Calculated properties

formula	symmetry	functional	largest atomic moment [μB]	magnetisation [T]	size of the spin polarisation at Fermi level [%]	lead of parallel spins over the best other order [meV per magnetic atom]
Zr$_{4}$Cu$_{2}$N	Fd$\bar{3}$m, no. 227	r²SCAN	0.11	0.10	20	6